Simulation summary

Formula	Functional	Remark	Result
Ta(CH2)(CH3)2Cl2* dissociation into Ta(CH3)2Cl2* + CH2* on the nitrogen-terminated (10-11) surface of ε-TaN	rev-vdW-DF2	-	d(Ta–C) at the transition state for the bond being cleaved 2.77 Å; ν_imag of the transition state (magnitude, slab frozen) 57 1/cm; q_Bader(ads) at the TS -0.90 e; zero-point energy correction to the forward activation energy -0.04 eV
reaction Ta(Cp)* + H* → Ta* + CpH* on Si-terminated TaSi2(10-12)	rev-vdW-DF2	the saddle is only one stage's, and another may be higher; DFT didn't follow the whole path	d(Ta–C) at the transition state for the bond being cleaved 3.65 Å; transition-state C–H distance for the bond being formed 1.10 Å; ν_imag of the transition state (magnitude, slab frozen) 55 1/cm; q_Bader(ads) at the TS -0.06 e; zero-point energy correction to the forward activation energy -0.04 eV